Simulation summary

PdNi$_2$Zn$_3$, (110)-oriented film, about 8 Å thick, with Cu for the outermost Ni by DFT-PBEsol → mean distance to the nearest neighbour 2.486 Å, height between the outermost atoms 6.032 Å, distance from a replaced site to the nearest atom of the rest of the film 2.443 Å
Au$_2$Sn [I4/mmm], (101)-oriented surface, 13.6 Å film by WC → density of states within about 0.2 eV of the Fermi level 0.342 states/eV per atom